1. CH3C adsorbed on Si-terminated hexagonal MoSi2(10-11): rev-vdW-DF2 shortest bond from adsorbate C to surface Si 1.92 Å, shortest bond from adsorbate C to surface Mo 2.62 Å, C-C bond length within the adsorbate 1.53 Å, C-H bond length within the adsorbate 1.10 Å